formula; system; theory; remark; harmonic Gibbs free energy of adsorption at 10 Pa and 200 °C [eV]; harmonic Gibbs free energy of adsorption at 10 Pa and 300 °C [eV]; harmonic Gibbs free energy of adsorption at 10 Pa and 400 °C [eV]
CH3F adsorbed on Mo/N-terminated β-Mo2N(001); -; optB88-vdW//rev-vdW-DF2; the same calculation in rev-vdW-DF2 missed its lab check on binding energies; 0.54; 0.75; 0.96
Rh(acetylacetonate)3 adsorbate on the Rh(111) slab; acac: acetylacetonate; optB88-vdW//rev-vdW-DF2; the same calculation in rev-vdW-DF2 missed its lab check on binding energies; -0.79; -0.41; -0.03